First-principles data

Q: What does PBE+D3(BJ) give for a two-dimensional (2D) nanosheet of Sb2Se2Te?
A: The theoretical direct band gap is 1.026 eV.

Q: What does HSE06 give for ordered In0.5Sc0.5N [P3m1, No. 156] (at 12 GPa)?
A: The theoretical direct band gap is 2.197 eV.